Computed values

ωB97M-V//ωB97X-D3(BJ) run on gas-phase dissociative electron attachment e⁻ + Ru(EtCp)Et(CO) → RuEt(CO)⁻ + EtCp (remark: not checked against measurements; a ground state's spin is unsure) finished: reaction threshold energy from thermochemistry at 0 K = 3.42 eV
optB88-vdW//rev-vdW-DF2 run on the reaction AlH(CH3)2Br* → AlH(CH3)Br* + CH3* on Al-terminated γ-TiAl(110) (remark: the same calculation in rev-vdW-DF2 missed its lab check; a bond is so stretched that an adsorbate may be little more than its pieces; further bonds break past the saddle) finished: forward barrier E_a,fwd, referenced to the adsorbed reactant = 0.26 eV
r²SCAN with spin–orbit coupling run on full-Heusler Ni₂HfSn, cell and coordinates from the r²SCAN meta-GGA finished: ρ₀λ product (constant mean free path approximation) = 13.6 ×10⁻¹⁶ Ω m²
ωB97X-D3(BJ) run on gaseous TaF5(NMe3)⁻, doublet, anion of: pentafluoro(trimethylamine)tantalum finished: Hirshfeld charge q(Ta) = 0.55 e, minimum Hirshfeld charge on a single F atom = -0.36 e, Hirshfeld charge of the most positive fluorine atom = -0.28 e, Hirshfeld charge on the trimethylamine ligand = 0.07 e, Hirshfeld spin population ρ_spin(Ta) = 0.79, lowest Hirshfeld spin population among the fluorine atoms = 0.00
r2SCAN run on amorphous InGaZnO₄ with a low mass density of 5.53 g cm⁻³, Zn atom (bonded to 5 O; 2.86 Å from the defect) at interstitial H (charge +1; as a hydroxyl; nearest metals Ga at 2.4 Å, Ga at 2.6 Å, Zn at 2.6 Å, Zn at 2.9 Å and Ga at 3.0 Å) (remark: not checked against measurements; a learned potential made the glass; without the cell's charged background, about 0.2 eV higher per unit of positive charge; with the core hole its sign may differ) finished: initial-state ΔBE(Zn 1s) vs. the Zn mean in the defect-free film = -0.17 eV, initial-state Zn 1s core-level binding energy shift relative to the same atom in the defect-free structure = 0.10 eV
ωB97M-V//ωB97X-D3(BJ) run on gas-phase ion-pair formation e⁻ + ZnEt(vinyl) → ZnEt⁺ + C2H3⁻ + e⁻ (remark: not checked against measurements) finished: reaction threshold energy from thermochemistry at 0 K = 9.69 eV
r²SCAN with spin–orbit coupling run on Nb₅Pd₄P₄ (I4/m, no. 87), cell and coordinates from the r²SCAN meta-GGA finished: mean Fermi velocity v_F = 3.21 ×10⁵ m/s
HSE06-D3(BJ)//r²SCAN+rVV10 run on NiCl₂ (101̄4) with one NiCl₂ unit added, reaction Ni* + 2 Cl* + Hhfac(g) → NiCl(hfac)(g) + HCl(g) at the added Ni atom (originally bonded to 4 Cl), periodic surface cell, 1.44 nm² in area (remark: r2SCAN+rVV10 missed its lab check on which materials etch) finished: total reaction energy per atom removed = 1.25 eV